## Mo self-diffusion along the Σ17 (530)[001] symmetric tilt grain boundary in bcc Mo
DFT (r2SCAN) results
remark: this method missed its lab check
activation energy for Mo vacancy migration along [001]: 1.16 eV
activation energy for Mo vacancy migration along [3-50]: 1.16 eV
self-interstitial migration barrier along [001] (Mo): 0.75 eV